{"compound": "trigonal Cu4Pd7Fe", "space_group": "P-3m1, #164", "method": "r²SCAN", "total magnetic moment per atom [μB/atom]": 0.00}